Simulation summary

We ran LAK on r²SCAN geometries on an O atom (bonded to 3 In and 1 Zn; to 2 In and 2 Zn without the defect; 2.56 Å from the defect) at interstitial H (charge -1; as a hydroxyl; nearest metals Zn at 2.4 Å, Zn at 2.5 Å, In at 2.6 Å, In at 2.6 Å and In at 2.8 Å) in a-InZnO (In:Zn = 1:2) (remark: such values missed their lab check; a learned potential made the glass; it may ionize in a larger cell; metals trap two of the electrons, and in HSE06 such forms are almost never as stable as charge +1; includes a lasting rearrangement of the glass) and found that its ¹⁷O quadrupole coupling C_Q (eQV_zz/h) is 1.70 MHz. We ran LAK on r²SCAN geometries on an O atom (bonded to 1 In and 2 Zn; to 1 In and 3 Zn without the defect; 2.32 Å from the defect) at an O vacancy (charge +2; the missing O was bonded to 2 In, 1 Ga and 1 Zn; nearest metals Zn at 1.8 Å, Ga at 2.5 Å, In at 2.6 Å, In at 2.7 Å and Zn at 3.5 Å) in amorphous phase of In-Ga-Zn-O with 4:2:3 cation stoichiometry (remark: such values missed their lab check; a learned potential made the glass; the structure isn't a minimum in HSE06) and found that its ¹⁷O quadrupole coupling C_Q (eQV_zz/h) is 3.98 MHz. We ran LAK on r²SCAN geometries on an O atom (bonded to 2 In and 1 Zn; 2.80 Å from the defect) at interstitial H (charge -1; as a hydroxyl; nearest metals In at 2.4 Å, In at 2.5 Å, Ga at 2.6 Å, Zn at 2.7 Å and Zn at 2.8 Å) in amorphous In-Ga-Zn oxide (In:Ga:Zn = 3:1:2) (remark: such values missed their lab check; a learned potential made the glass; metals trap two of the electrons, and in HSE06 such forms are almost never as stable as charge +1) and found that its ¹⁷O quadrupole coupling C_Q (eQV_zz/h) is 5.15 MHz. We ran HSE06 on r²SCAN geometries on an O atom (neighbours Zn at 1.93 Å (which has 5 O), Zn at 1.94 Å (3 O), Zn at 2.03 Å (5 O), In at 2.17 Å (6 O); 3.0 Å from the defect) at an O vacancy holding one H (charge -1; as H on metal; the missing O was bonded to 4 Zn; nearest metals Zn at 1.8 Å, Zn at 1.9 Å, Zn at 2.4 Å, Zn at 2.6 Å and Zn at 3.2 Å) in a-InZnO (In:Zn = 1:5) (remark: such values missed their lab check; a learned potential made the glass; it may ionize in a larger cell; metals trap two of the electrons, and in HSE06 such forms are almost never as stable as charge +1) and found that its ¹⁷O quadrupole coupling C_Q (eQV_zz/h) is -1.77 MHz and its EFG tensor asymmetry is 0.82. We ran LAK on r²SCAN geometries on an O atom (bonded to 4 In at 2.13 to 2.29 Å) in amorphous In-Ga-Zn oxide (In:Ga:Zn = 3:2:1) (defect-free, quenched sample 2) (remark: such values missed their lab check; a learned potential made the glass) and found that its ¹⁷O quadrupole coupling C_Q (eQV_zz/h) is 2.84 MHz. When an O atom (bonded to 3 In at 2.07 to 2.23 Å) in amorphous phase of In-Ga-Zn-O with 4:1:1 cation stoichiometry (pristine, quenched model 2) is calculated with HSE06 on r²SCAN geometries (remark: such values missed their lab check; a learned potential made the glass), the ¹⁷O quadrupole coupling C_Q (eQV_zz/h) is 5.18 MHz. When an O atom (bonded to 3 Ga at 1.90 to 2.13 Å) in amorphous Ga₂O₃ (pristine, quenched model 4) is calculated with r²SCAN with semicore states (remark: such values missed their lab check; a learned potential made the glass), the ¹⁷O quadrupole coupling C_Q (eQV_zz/h) is 5.25 MHz. When an O atom (bonded to 3 In; 2.88 Å from the defect) at an O vacancy (charge 0; the missing O was bonded to 4 In; nearest metals In at 1.7 Å, In at 2.1 Å, In at 2.5 Å, In at 2.6 Å and Ga at 3.8 Å) in a-InGaO (In:Ga = 1:1) is calculated with HSE06 on r²SCAN geometries (remark: such values missed their lab check; a learned potential made the glass; includes a lasting rearrangement of the glass), the ¹⁷O quadrupole coupling C_Q (eQV_zz/h) is 4.28 MHz.